Computed values

Crystal	Symmetry	Theory	Result
Mg2MnPd5	Pbam	r2SCAN + SOC	orbital moment μ_L of Mn for spins parallel to the a axis 0.017 μ_B; orbital moment μ_L of Mn for spins parallel to the c axis 0.016 μ_B
TaCo5	Cmmm	r2SCAN + SOC	μ_orb of Ta (spins ∥ b) 0.012 μ_B; orbital moment μ_L of Ta for spins parallel to the c axis -0.011 μ_B
TiFePt2	P4/mmm	r2SCAN + SOC	orbital moment μ_L of Ti for spins parallel to the c axis -0.010 μ_B; orbital moment μ_L of Fe for spins parallel to the c axis 0.061 μ_B; orbital moment μ_L of Pt for spins parallel to the c axis 0.030 μ_B; orbital magnetic moment of titanium with spins along [110] -0.023 μ_B; orbital magnetic moment of iron with spins along [110] 0.056 μ_B; orbital magnetic moment of platinum with spins along [110] 0.031 μ_B
Ti2CrPt	P4/mmm	r2SCAN + SOC	orbital moment μ_L of Ti for spins parallel to the c axis 0.006 μ_B; orbital moment μ_L of Cr for spins parallel to the c axis 0.004 μ_B; orbital moment μ_L of Cr for spins parallel to the a axis 0.006 μ_B
GdCuW2O8	P-1	r2SCAN + SOC	local orbital moment on Gd with [1 −0.58 0.44] as the spin quantisation axis 0.016 μ_B; local orbital moment on Gd with [1 0.70 −0.79] as the spin quantisation axis 0.014 μ_B
Mn3Ni3As2P	P-62m	r2SCAN + SOC	orbital moment μ_L of Mn for spins parallel to the c axis 0.009 μ_B; orbital moment μ_L of Ni for spins parallel to the c axis 0.017 μ_B; orbital moment μ_L of Mn for spins parallel to the a axis 0.011 μ_B
Sc2Co2Si	Immm	r2SCAN + SOC	μ_orb of Sc (spins ∥ b) -0.010 μ_B; μ_orb of Si (spins ∥ b) 0.003 μ_B; orbital moment μ_L of Sc for spins parallel to the c axis -0.004 μ_B; orbital moment μ_L of Co for spins parallel to the c axis 0.050 μ_B; orbital moment μ_L of Si for spins parallel to the c axis 0.002 μ_B
MnP-type FeP	Pnma	r2SCAN + SOC	μ_orb of Fe (spins ∥ b) 0.020 μ_B; orbital moment μ_L of Fe for spins parallel to the a axis 0.024 μ_B
La2Co3As4	P-4m2	r2SCAN + SOC	orbital moment μ_L of La for spins parallel to the c axis -0.003 μ_B; orbital moment μ_L of La for spins parallel to the a axis -0.002 μ_B
Ni3PdPt3	R-3	r2SCAN + SOC	orbital moment μ_L of Ni for spins parallel to the c axis 0.023 μ_B; orbital moment μ_L of Pd for spins parallel to the c axis 0.008 μ_B; orbital moment μ_L of Pt for spins parallel to the c axis 0.095 μ_B; orbital moment μ_L of Ni for spins parallel to the a axis 0.040 μ_B; orbital moment μ_L of Pd for spins parallel to the a axis 0.010 μ_B; orbital moment μ_L of Pt for spins parallel to the a axis 0.093 μ_B
FeNi3	P-6m2	r2SCAN + SOC	orbital moment μ_L of Fe for spins parallel to the c axis 0.057 μ_B; orbital moment μ_L of Fe for spins parallel to the a axis 0.048 μ_B
BaFeCoAs2	I-4m2	r2SCAN + SOC	orbital moment μ_L of Fe for spins parallel to the c axis 0.061 μ_B
TaFeRhZn	F-43m	r2SCAN + SOC	orbital moment μ_L of Rh for spins parallel to the c axis 0.028 μ_B; orbital moment μ_L of Fe for spins parallel to the a axis 0.043 μ_B; orbital moment μ_L of Rh for spins parallel to the a axis 0.013 μ_B
Hf2MnGa3	P63/mmc	r2SCAN + SOC	orbital magnetic moment of hafnium with spins along [120] -0.016 μ_B; orbital magnetic moment of manganese with spins along [120] 0.011 μ_B; orbital moment μ_L of Hf for spins parallel to the c axis -0.017 μ_B
Mn2FeZn	Pmm2	r2SCAN + SOC	orbital moment μ_L of Fe for spins parallel to the a axis 0.050 μ_B; orbital moment μ_L of Zn for spins parallel to the a axis -0.002 μ_B; μ_orb of Fe (spins ∥ b) 0.049 μ_B; μ_orb of Zn (spins ∥ b) -0.002 μ_B
Y2Mn2Ge2C	C2/m	r2SCAN + SOC	μ_orb of Mn (spins ∥ b) 0.008 μ_B; local orbital moment on Mn with [0.28 0 1] as the spin quantisation axis 0.007 μ_B